DFT results

## GaN/In0.1875Al0.8125N on In0.1875Al0.8125N(0001)
HSE06 + spin-orbit coupling results
remark: this method failed a lab check: barrier for holes
valence band offset of the first layer with respect to the second layer: 0.383 eV

## InGaN (In fraction 0.3125)/InGaN (In fraction 0.125) grown on ZnO(0001)
HSE06 + spin-orbit coupling results
remark: this method failed a lab check: barrier for holes
valence band offset of the first layer with respect to the second layer: 0.146 eV

## In0.375Al0.5Ga0.125N/GaN grown on GaN(10−10)
HSE06 + spin-orbit coupling results
remark: this method failed a lab check: barrier for holes
valence band offset of the first layer with respect to the second layer: -0.112 eV